DFT results

interface of Sr0.5Ca0.5Hf0.5Sn0.5O3 with LaGa0.25Sc0.75O3 (substrate: LaGa0.25Sc0.75O3(001))
functional: a dielectric-dependent hybrid with spin–orbit coupling
remark: this method failed a lab check: barrier for electrons
electron barrier from the first layer into the second: 0.281 eV

amorphous Al2O3–largely disordered CdNi interface, interfacial oxygen 2 nm⁻²
functional: r2SCAN with HSE06 band edges
remark: a learned potential made the glass; doubtful
hole barrier: 3.987 eV

SrSnO3/PbHfO3 on Sr0.5Pb0.5Hf0.5Sn0.5O3(001)
functional: a dielectric-dependent hybrid with spin–orbit coupling
hole barrier from the first layer into the second: -1.382 eV
theoretical first layer's gap: 4.143 eV
theoretical second layer's gap: 3.565 eV

Ta2C(10-10) deposited on Ba2TiO4(010)
functional: r2SCAN+rVV10 with HSE06 band edges
remark: this method failed a lab check: a barrier's change between two metals on one substrate
electron barrier: 1.11 eV
hole barrier: 4.66 eV